Cs2Pd2USe4 [C2/m] by DFT-HSE06 → calculated band gap 0.00 eV
NdMn$_{4}$Al$_{8}$ [I4/mmm] by DFT-r2SCAN → shear modulus 77.7 GPa, Young's modulus 182 GPa, Poisson ratio 0.17, density 4.67 g/cm³, hydrostatic bulk modulus 92.4 GPa, universal anisotropy index 0.14